Calculated properties

[PET-OMat-S (machine-learned potential)] Si3Sb4 (P6_3/m): lowest q = 0 optical phonon frequency ν_opt (minus sign if imaginary) = -55.35 cm⁻¹
[PET-OMat-S (machine-learned potential)] Hg4Se3S (Amm2): max. Γ phonon freq. (computed cell) = 216.5 cm⁻¹, mixing energy relative to HgS and HgSe in the P42/mnm structure = 4.184 meV/atom